Computed values

OH-terminated amorphous Al2O3 (7.2 OH nm⁻²), MoO2Cl2 adsorbed on a full inhibitor layer of bis(dimethylamino)dimethylsilane (bound by SiMe2(NMe2)2 + H* → SiC4H12N* + C2H7N; 1.8 per nm²), surface cell area 1.11 nm² by transition-state theory on r2SCAN+rVV10 (remark: not checked against measurements; one patch of a glass that a learned potential made; the slab has a lower form; with estimated vibrations) → activation energy for molecular desorption from the Arrhenius equation at 400 °C 1.49 eV, log10 of the attempt frequency for molecular desorption in s⁻¹ at 400 °C 17.8, log10(k_des/s⁻¹) for molecular desorption at 250 °C 3.4, log10(k_des/s⁻¹) for molecular desorption at 400 °C 6.6, log10(k_des/s⁻¹) for molecular desorption at 550 °C 8.6
amorphous Si3N4 with 4.3×10¹⁴ cm⁻² NH2 and 4.3×10¹⁴ cm⁻² NH, tetrakis(dimethylamido)hafnium adsorbed on a full inhibitor layer of HCOOH (bound by HCOOH + NH2* → CHO2* + NH3; 4.3 per nm²), surface cell area 1.16 nm² by transition-state theory on ωB97M-V//r2SCAN+rVV10 (remark: not checked against measurements; one patch of a glass that a learned potential made; the slab has a lower form; with estimated vibrations) → activation energy for molecular desorption from the Arrhenius equation at 250 °C 1.07 eV, log10(k_des/s⁻¹) for molecular desorption at 150 °C 8.7, log10(k_des/s⁻¹) for molecular desorption at 250 °C 11.2, log10(k_des/s⁻¹) for molecular desorption at 350 °C 12.8
bare Mo(110), bis(ethylbenzene)molybdenum adsorbed on a full inhibitor layer of bis(dimethylamino)dimethylsilane (bound by SiMe2(NMe2)2 → SiC6H17N2* + ½ H2; 2.0 per nm²), less one molecule per cell,, 1.54 nm² cell by transition-state theory on rev-vdW-DF2//r2SCAN+rVV10 (remark: not checked against measurements; a structure isn't fully relaxed; with estimated vibrations) → activation energy for molecular desorption from the Arrhenius equation at 250 °C 1.99 eV, log10(k_des/s⁻¹) for molecular desorption at 150 °C -4.7, log10(k_des/s⁻¹) for molecular desorption at 250 °C -0.1, log10(k_des/s⁻¹) for molecular desorption at 350 °C 3.0
bare TiN(100) slab, MoO2Cl2 adsorbed on a full inhibitor layer of hexamethyldisilazane (bound by SiMe3(NHSiMe3) → Si2C6H18N* + ½ H2; 1.7 per nm²), surface cell area 1.78 nm² by transition-state theory on r2SCAN+rVV10 (remark: not checked against measurements; its electronic state is in doubt; with estimated vibrations) → activation energy for molecular desorption from the Arrhenius equation at 400 °C 3.62 eV, log10 of the attempt frequency for molecular desorption in s⁻¹ at 400 °C 19.1, log10(k_des/s⁻¹) for molecular desorption at 250 °C -15.8, log10(k_des/s⁻¹) for molecular desorption at 400 °C -8.0, log10(k_des/s⁻¹) for molecular desorption at 550 °C -3.1